{"formula": "L12 Ni3Mn", "sg": "#221", "case": "tin at the manganese position (Sn_{Mn}), doped with 12.5% tin", "xc": "r2SCAN", "density of states N(E) averaged over approximately EF ± 0.4 eV [states/eV per atom]": 0.593, "spin polarisation of the electronic states near the Fermi level [%]": -31.64, "cell spin magnetic moment [μ_B]": 39.35, "maximum local spin moment [μ_B]": 3.654}
{"formula": "monoclinic ordered MoSi0.5Ge1.5", "sg": "#8", "case": "neutral missing molybdenum atom (V_{Mo}) (next to 8 Ge and 2 Si), 36 atoms/cell", "xc": "PBEsol", "density of states N(E) averaged over approximately EF ± 0.4 eV [states/eV per atom]": 0.201}
{"formula": "hexagonal In2FeY6", "sg": "#189", "case": "neutral indium-on-yttrium antisite (In_{Y}) (14-fold site), 27 atoms/cell", "xc": "HSE06", "density of states N(E) averaged over approximately EF ± 0.4 eV [states/eV per atom]": 0.653, "spin polarisation of the electronic states near the Fermi level [%]": 6.63, "cell spin magnetic moment [μ_B]": 1.109, "maximum local spin moment [μ_B]": 2.814}
{"formula": "trigonal W2NbS3Se3", "sg": "#156", "case": "neutral missing sulfur atom (V_{S}) (site 3 of 3), 36 atoms/cell", "xc": "LDA", "remark": "doubtful: the cells may differ in a second way, such as a distortion that only some of them made, so their differences needn't come from the stated change", "density of states N(E) averaged over approximately EF ± 0.4 eV [states/eV per atom]": 0.299}
{"formula": "GeSi2C2Sn", "sg": "P63mc", "xc": "LDA", "remark": "doubtful", "density of states N(E) averaged over approximately EF ± 0.4 eV [states/eV per atom]": 0.122}
{"formula": "hexagonal In4Ni2Sc3", "sg": "#174", "case": "cadmium at the indium position (Cd_{In}) (11-fold site), 1 in every 12 substituted", "xc": "r2SCAN+rVV10+SOC", "density of states N(E) averaged over approximately EF ± 0.4 eV [states/eV per atom]": 0.397}
{"formula": "Y3GeTe2", "sg": "C2/m", "case": "Lu substituting for Y (site 2 of 2), 1 in 18", "xc": "rev-vdW-DF2", "density of states N(E) averaged over approximately EF ± 0.4 eV [states/eV per atom]": 0.332}
{"formula": "D022 Al3Ti", "xc": "vdW-DF3-opt1", "density of states N(E) averaged over approximately EF ± 0.4 eV [states/eV per atom]": 0.462}